First-principles data

HSE06 predicts that Li on the Nb site (LiNb) in A15 Nb3Te (1 of 24 replaced) has an average DOS within approximately ±0.4 eV of the Fermi level of 0.429 states/eV per atom.
PBEsol predicts that neutral Ga on the In site (GaIn) in orthorhombic In2Ga6As3Sb5 (Fmm2) (32-atom supercell, referenced to the pure elements) has an energy of formation of -0.1 eV.
vdW-DF3-opt1 predicts that a (0001) thin film of V4Mo (thickness ≈ 9 Å, indexed as {111} in the underlying cubic cell) has an average DOS within approximately ±0.2 eV of the Fermi level of 1.516 states/eV per atom.
r2SCAN predicts that orthorhombic IrWO5 (Amm2) has a cell parameter a of 3.762 Å, a b of 3.920 Å and a lattice constant c of 12.34 Å.